Compound  Case  Method  Remark  Result
gas-phase reaction Mo(MeCp)(CO)2(NO) + Si(OH)4 → Mo(OSi(OH)3)(CO)2(NO) + MeCpH  second reactant: a molecular model of a silanol, in a model with no Si-H; surface modeled: silica; MeCpH: 1-methylcyclopentadiene  transition-state theory with Eckart tunneling on ωB97M-V//ωB97X-D3(BJ)  not checked against measurements; another of the model's groups binds in the highest saddle, which may lie too low; part of the path wasn't followed, so the barrier may be higher  log10 rate constant (cm3 molecule-1 s-1, 100 °C, high-P limit) -32.1; log10 rate constant (cm3 molecule-1 s-1, 200 °C, high-P limit) -28.8; log10 rate constant (cm3 molecule-1 s-1, 300 °C, high-P limit) -26.6; log10 rate constant (cm3 molecule-1 s-1, 400 °C, high-P limit) -25.0
gas-phase reaction Hf(CH3)2Cp2 + Si(OH)(NH2)3 → Hf(OSi(NH2)3)(CH3)2Cp + CpH  second reactant: a molecular model of a silanol on nitride; surface modeled: silicon nitride  transition-state theory with Eckart tunneling on ωB97M-V//ωB97X-D3(BJ)  not checked against measurements; part of the path wasn't followed, so the barrier may be higher  log10 rate constant (cm3 molecule-1 s-1, 100 °C, high-P limit) -24.9; log10 rate constant (cm3 molecule-1 s-1, 200 °C, high-P limit) -23.2; log10 rate constant (cm3 molecule-1 s-1, 300 °C, high-P limit) -22.1; log10 rate constant (cm3 molecule-1 s-1, 400 °C, high-P limit) -21.3
the gas-phase abstraction CuCl + CH3 → Cu + CH3Cl  -  transition-state theory with Eckart tunneling on PW6B95-D3(BJ)//ωB97X-D3(BJ)  not checked against measurements; the pair may be trapped as a complex  log10 rate constant (cm3 molecule-1 s-1, 100 °C, high-P limit) -16.5; log10 rate constant (cm3 molecule-1 s-1, 200 °C, high-P limit) -15.7; log10 rate constant (cm3 molecule-1 s-1, 300 °C, high-P limit) -15.2; log10 rate constant (cm3 molecule-1 s-1, 400 °C, high-P limit) -14.8
silylation channel of the gas-phase AlH(CH$_{3}$)$_{2}$ + Si$_{2}$Cl$_{6}$ reaction leading to Al(SiCl$_{3}$)(CH$_{3}$)$_{2}$ + SiHCl$_{3}$  -  transition-state theory with Eckart tunneling on r2SCAN-D4//ωB97X-D3(BJ)  not checked against measurements; a far lower saddle may exist  log10 rate constant (cm3 molecule-1 s-1, 100 °C, high-P limit) -22.8; log10 rate constant (cm3 molecule-1 s-1, 200 °C, high-P limit) -21.2; log10 rate constant (cm3 molecule-1 s-1, 300 °C, high-P limit) -20.1; log10 rate constant (cm3 molecule-1 s-1, 400 °C, high-P limit) -19.3
the gas-phase oxidative addition RhCl(CO)2 + SiH2Cl2 → Rh(SiH2Cl)Cl2(CO)2  -  transition-state theory with Eckart tunneling on CCSD(T)//ωB97X-D3(BJ)  the same calculation in ωB97M-V missed its lab check on rates; overstated, as the saddle lies below the reactants; may be far slower at low pressure; its basis overbinds saddles with such heavy atoms, so the barrier is probably too low  log10 rate constant (cm3 molecule-1 s-1, 100 °C, high-P limit) -12.3; log10 rate constant (cm3 molecule-1 s-1, 200 °C, high-P limit) -13.0; log10 rate constant (cm3 molecule-1 s-1, 300 °C, high-P limit) -13.4; log10 rate constant (cm3 molecule-1 s-1, 400 °C, high-P limit) -13.7
silylation channel of the gas-phase WOCl$_{4}$ + SiH$_{2}$Cl$_{2}$ reaction leading to WO(SiHCl$_{2}$)Cl$_{3}$ + HCl  -  transition-state theory with Eckart tunneling on ωB97M-V//ωB97X-D3(BJ) (ωB97X-V for some structures)  not checked against measurements  log10 rate constant (cm3 molecule-1 s-1, 100 °C, high-P limit) -35.0; log10 rate constant (cm3 molecule-1 s-1, 200 °C, high-P limit) -30.6; log10 rate constant (cm3 molecule-1 s-1, 300 °C, high-P limit) -27.8; log10 rate constant (cm3 molecule-1 s-1, 400 °C, high-P limit) -25.7
gas-phase abstraction from MoCl$_{4}$ by SiH$_{3}$ to form MoCl$_{3}$ and SiH$_{3}$Cl  -  transition-state theory with Eckart tunneling on PW6B95-D3(BJ)//ωB97X-D3(BJ)  not checked against measurements; in ωB97M-V at 300 °C it's limited by collisions, so only an upper bound; overstated, as the saddle lies below the reactants  log10 rate constant (cm3 molecule-1 s-1, 100 °C, high-P limit) -9.4; log10 rate constant (cm3 molecule-1 s-1, 200 °C, high-P limit) -9.4; log10 rate constant (cm3 molecule-1 s-1, 300 °C, high-P limit) -9.8; log10 rate constant (cm3 molecule-1 s-1, 400 °C, high-P limit) -10.3
gas-phase protolysis MoO2Br2 + HN(CH3)2 → MoO2(N(CH3)2)Br + HBr  -  transition-state theory with Eckart tunneling on CCSD(T)//ωB97X-D3(BJ)  the same calculation in ωB97M-V missed its lab check on rates; its basis overbinds saddles with such heavy atoms, so the barrier is probably too low  log10 rate constant (cm3 molecule-1 s-1, 100 °C, high-P limit) -19.6; log10 rate constant (cm3 molecule-1 s-1, 200 °C, high-P limit) -18.6; log10 rate constant (cm3 molecule-1 s-1, 300 °C, high-P limit) -17.8; log10 rate constant (cm3 molecule-1 s-1, 400 °C, high-P limit) -17.3
gas-phase reaction SiCl(CH3)3 + Si(OH)(NH2)3 → Si(CH3)3(OSi(NH2)3) + HCl  second reactant: a molecular model of a silanol on nitride; surface modeled: silicon nitride  transition-state theory with Eckart tunneling on r2SCAN-D4//ωB97X-D3(BJ)  not checked against measurements  log10 rate constant (cm3 molecule-1 s-1, 100 °C, high-P limit) -28.7; log10 rate constant (cm3 molecule-1 s-1, 200 °C, high-P limit) -26.0; log10 rate constant (cm3 molecule-1 s-1, 300 °C, high-P limit) -24.2; log10 rate constant (cm3 molecule-1 s-1, 400 °C, high-P limit) -23.0
homogeneous gas reaction in which Ru(C$_{6}$H$_{6}$) oxidatively adds CH$_{3}$OH to afford RuH(C$_{6}$H$_{6}$)(CH$_{3}$O)  -  transition-state theory with Eckart tunneling on CCSD(T)//ωB97X-D3(BJ) (ωB97X-V for some structures)  the same calculation in ωB97M-V missed its lab check on rates; needs a change of spin, so may be far slower; may be far slower at low pressure; its basis overbinds saddles with such heavy atoms, so the barrier is probably too low  common logarithm of the limiting high-pressure second-order rate constant in cm³/(molecule·s) at 100 °C via the singlet pathway -11.7; common logarithm of the limiting high-pressure second-order rate constant in cm³/(molecule·s) at 200 °C via the singlet pathway -12.3; common logarithm of the limiting high-pressure second-order rate constant in cm³/(molecule·s) at 300 °C via the singlet pathway -12.7; common logarithm of the limiting high-pressure second-order rate constant in cm³/(molecule·s) at 400 °C via the singlet pathway -12.9
the gas-phase addition RuO4 + H2 → RuH(O)3(OH)  -  transition-state theory with Eckart tunneling on ωB97M-V//ωB97X-D3(BJ)  not checked against measurements; may be far slower at low pressure  log10 rate constant (cm3 molecule-1 s-1, 100 °C, high-P limit) -42.5; log10 rate constant (cm3 molecule-1 s-1, 200 °C, high-P limit) -37.1; log10 rate constant (cm3 molecule-1 s-1, 300 °C, high-P limit) -32.9; log10 rate constant (cm3 molecule-1 s-1, 400 °C, high-P limit) -29.8
metathesis reaction In(CH$_{3}$)$_{3}$ + SiH$_{2}$Cl$_{2}$ → In(CH$_{3}$)$_{2}$Cl + SiH$_{2}$ClCH$_{3}$ in the gas phase  -  transition-state theory with Eckart tunneling on CCSD(T)//ωB97X-D3(BJ)  not checked against measurements; its basis overbinds saddles with such heavy atoms, so the barrier is probably too low  log10 rate constant (cm3 molecule-1 s-1, 100 °C, high-P limit) -26.2; log10 rate constant (cm3 molecule-1 s-1, 200 °C, high-P limit) -24.0; log10 rate constant (cm3 molecule-1 s-1, 300 °C, high-P limit) -22.4; log10 rate constant (cm3 molecule-1 s-1, 400 °C, high-P limit) -21.3
gas-phase reaction MoOF4 + Si(OH)(CH3)(OSiH3)2 → Mo(OSi(CH3)(OSiH3)2)(OH)F4  second reactant: a molecular model of a silanol beside a methyl; surface modeled: a low-k organosilicate  transition-state theory with Eckart tunneling on r2SCAN-D4//ωB97X-D3(BJ)  not checked against measurements  log10 rate constant (cm3 molecule-1 s-1, 100 °C, high-P limit) -24.2; log10 rate constant (cm3 molecule-1 s-1, 200 °C, high-P limit) -22.7; log10 rate constant (cm3 molecule-1 s-1, 300 °C, high-P limit) -21.6; log10 rate constant (cm3 molecule-1 s-1, 400 °C, high-P limit) -20.9
metathesis reaction WOF$_{4}$ + BH$_{3}$ → WH(O)F$_{3}$ + BH$_{2}$F in the gas phase  -  transition-state theory with Eckart tunneling on PBE0-D3(BJ)//ωB97X-D3(BJ)  not checked against measurements; in ωB97M-V at 300 °C it's limited by collisions, so only an upper bound; overstated, as the saddle lies below the reactants; a second search found a slower path, over a saddle  log10 rate constant (cm3 molecule-1 s-1, 100 °C, high-P limit) -9.3; log10 rate constant (cm3 molecule-1 s-1, 200 °C, high-P limit) -9.4; log10 rate constant (cm3 molecule-1 s-1, 300 °C, high-P limit) -9.6; log10 rate constant (cm3 molecule-1 s-1, 400 °C, high-P limit) -9.9
homogeneous gas reaction in which IrCl₃ oxidatively adds H₂ to afford IrH₂Cl₃  -  transition-state theory with Eckart tunneling on CCSD(T)//ωB97X-D3(BJ)  the same calculation in ωB97M-V missed its lab check on rates; a lower saddle may exist; needs a change of spin, so may be far slower; overstated, as the saddle lies below the reactants; may be far slower at low pressure; strong spin-orbit coupling is left out; its basis overbinds saddles with such heavy atoms, so the barrier is probably too low  decadic logarithm of the infinite-pressure rate coefficient in cm³ s⁻¹ molecule⁻¹ for the triplet route at 100 °C -10.0; decadic logarithm of the infinite-pressure rate coefficient in cm³ s⁻¹ molecule⁻¹ for the triplet route at 200 °C -10.3; decadic logarithm of the infinite-pressure rate coefficient in cm³ s⁻¹ molecule⁻¹ for the triplet route at 300 °C -10.4; decadic logarithm of the infinite-pressure rate coefficient in cm³ s⁻¹ molecule⁻¹ for the triplet route at 400 °C -10.5
gas-phase ligand exchange between Ir(acac)(CO)$_{2}$ and BCl$_{3}$ forming IrCl(CO)$_{2}$ and BCl$_{2}$OC(CH$_{3}$)(CHC(CH$_{3}$)(O))  acac: acetylacetonate  transition-state theory with Eckart tunneling on PW6B95-D3(BJ)//ωB97X-D3(BJ)  not checked against measurements; overstated, as the saddle lies below the reactants  log10 rate constant (cm3 molecule-1 s-1, 100 °C, high-P limit) -16.0; log10 rate constant (cm3 molecule-1 s-1, 200 °C, high-P limit) -15.9; log10 rate constant (cm3 molecule-1 s-1, 300 °C, high-P limit) -15.7; log10 rate constant (cm3 molecule-1 s-1, 400 °C, high-P limit) -15.6
the gas-phase abstraction TiCpCl3 + SiH3 → TiCpCl2 + SiH3Cl  -  transition-state theory with Eckart tunneling on ωB97M-V//ωB97X-D3(BJ)  not checked against measurements; overstated, as the saddle lies below the reactants  log10 rate constant (cm3 molecule-1 s-1, 100 °C, high-P limit) -14.9; log10 rate constant (cm3 molecule-1 s-1, 200 °C, high-P limit) -14.8; log10 rate constant (cm3 molecule-1 s-1, 300 °C, high-P limit) -14.6; log10 rate constant (cm3 molecule-1 s-1, 400 °C, high-P limit) -14.5
gas-phase silylation Al(CH3CH(CH3)O)(CH3)2 + SiH4 → Al(CH3CH(CH3)O)(SiH3)(CH3) + CH4  -  transition-state theory with Eckart tunneling on r2SCAN-D4//ωB97X-D3(BJ)  not checked against measurements  log10 rate constant (cm3 molecule-1 s-1, 100 °C, high-P limit) -30.5; log10 rate constant (cm3 molecule-1 s-1, 200 °C, high-P limit) -27.0; log10 rate constant (cm3 molecule-1 s-1, 300 °C, high-P limit) -24.7; log10 rate constant (cm3 molecule-1 s-1, 400 °C, high-P limit) -23.0
gas-phase ligand exchange Nb((CH3)3CN)(N(CH3)2)3 + AlH3 → NbH((CH3)3CN)(N(CH3)2)2 + AlH2(N(CH3)2)  -  transition-state theory with Eckart tunneling on r2SCAN-D4//ωB97X-D3(BJ)  not checked against measurements; in ωB97M-V at 300 °C it's limited by collisions, so only an upper bound; overstated, as the saddle lies below the reactants; the pair may be trapped as a complex  log10 rate constant (cm3 molecule-1 s-1, 100 °C, high-P limit) -9.4; log10 rate constant (cm3 molecule-1 s-1, 200 °C, high-P limit) -9.3; log10 rate constant (cm3 molecule-1 s-1, 300 °C, high-P limit) -9.3; log10 rate constant (cm3 molecule-1 s-1, 400 °C, high-P limit) -9.2
gas-phase reaction Si(OCH3)3(CH2CH2CH3) + cyclo[OSiH2OSiH2] → Si(OCH3)2(CH2CH2CH3)(OSiH2OSiH2OCH3)  second reactant: a molecular model of a siloxane ring of two Si; surface modeled: silica  transition-state theory with Eckart tunneling on ωB97M-V//ωB97X-D3(BJ)  not checked against measurements; overstated, as the saddle lies below the reactants  log10 rate constant (cm3 molecule-1 s-1, 100 °C, high-P limit) -16.1; log10 rate constant (cm3 molecule-1 s-1, 200 °C, high-P limit) -16.1; log10 rate constant (cm3 molecule-1 s-1, 300 °C, high-P limit) -16.1; log10 rate constant (cm3 molecule-1 s-1, 400 °C, high-P limit) -16.1
oxidative addition of H$_{2}$O to Rh(acac)(CO) to form RhH(acac)(OH)(CO) in the gas phase  acac: acetylacetonate  transition-state theory with Eckart tunneling on PW6B95-D3(BJ)//ωB97X-D3(BJ)  the same calculation in ωB97M-V missed its lab check on rates; may be far slower at low pressure  log10 rate constant (cm3 molecule-1 s-1, 100 °C, high-P limit) -16.6; log10 rate constant (cm3 molecule-1 s-1, 200 °C, high-P limit) -16.0; log10 rate constant (cm3 molecule-1 s-1, 300 °C, high-P limit) -15.6; log10 rate constant (cm3 molecule-1 s-1, 400 °C, high-P limit) -15.3
the gas-phase ligand exchange Ga(CH3)3 + SiH2Cl2 → GaH(CH3)2 + SiHCl2CH3  -  transition-state theory with Eckart tunneling on r2SCAN-D4//ωB97X-D3(BJ)  not checked against measurements  log10 rate constant (cm3 molecule-1 s-1, 100 °C, high-P limit) -25.7; log10 rate constant (cm3 molecule-1 s-1, 200 °C, high-P limit) -23.4; log10 rate constant (cm3 molecule-1 s-1, 300 °C, high-P limit) -22.0; log10 rate constant (cm3 molecule-1 s-1, 400 °C, high-P limit) -20.9
gas-phase reaction NH3 + Si(OH)3(Si(OH)3) → SiH(OH)3 + Si(OH)3(NH2)  second reactant: a molecular model of an oxygen vacancy, which is an Si-Si bond; surface modeled: silica  transition-state theory with Eckart tunneling on ωB97M-V//ωB97X-D3(BJ)  not checked against measurements; another of the model's groups binds in the highest saddle, which may lie too low; one step's saddle wasn't found in DFT  log10 rate constant (cm3 molecule-1 s-1, 100 °C, high-P limit) -25.6; log10 rate constant (cm3 molecule-1 s-1, 200 °C, high-P limit) -23.2; log10 rate constant (cm3 molecule-1 s-1, 300 °C, high-P limit) -21.6; log10 rate constant (cm3 molecule-1 s-1, 400 °C, high-P limit) -20.5
metathesis reaction SiH$_{3}$N(CH$_{3}$)$_{2}$ + SiH$_{2}$Cl$_{2}$ → SiH$_{3}$Cl + SiH$_{2}$ClN(CH$_{3}$)$_{2}$ in the gas phase  -  transition-state theory with Eckart tunneling on r2SCAN-D4//ωB97X-D3(BJ)  not checked against measurements  log10 rate constant (cm3 molecule-1 s-1, 100 °C, high-P limit) -21.7; log10 rate constant (cm3 molecule-1 s-1, 200 °C, high-P limit) -20.5; log10 rate constant (cm3 molecule-1 s-1, 300 °C, high-P limit) -19.6; log10 rate constant (cm3 molecule-1 s-1, 400 °C, high-P limit) -19.0